crystal  symmetry  theory  E$_{f}$ [eV atom⁻¹]
ordered In$_{0.5}$Ga$_{0.5}$N  Pmn2$_{1}$  PET-OMat-S (machine-learned potential)  -0.20